DFT results

We ran PBEsol on BeZn3SSe3 (Cm, No. 8) and found that its effective mass of electrons is 0.15 m0.